Simulation summary

Crystal, Symmetry, Method, Result
TcPoF₆, C2/m, r2SCAN+rVV10, average volume per atom 15.5 Å^3/atom
Rb₂AsCl₃F₂, P-1, r2SCAN+rVV10, calculated VBM–CBM gap 3.68 eV
ZrNi4B4, P42/nmc, DFT (r2SCAN), width of the hyperbolic frequency range 0.00 eV; avg. Im ε_inter for λ from 800 to 2500 nm 33
Ba₃PaO₆, R-3, DFT (r2SCAN), μ0M 0.056 T; degree of spin polarisation at the Fermi energy -100 %
YPdZnSi₂, I-4m2, DFT (r2SCAN), Si–Si nearest-neighbor distance 2.32 angstrom; nearest-neighbour Pd–Si distance 2.47 angstrom; nearest-neighbour Zn–Si distance 2.47 angstrom; nearest-neighbour Y–Si distance 3.08 angstrom
Li₂EuGeSeS₃, Cm, DFT (r2SCAN), average volume per atom 21.3 Å^3/atom
MgNiAu₂, P4/mmm, DFT (r2SCAN), small-sphere absorption in water over the 400–700 nm range 15 μm²/μm³; small-sphere absorption in water over the 700–1350 nm range 4.4 μm²/μm³
RuZnSi4, I4/mcm, DFT (r2SCAN), DOS at the Fermi level 0.067 per eV per atom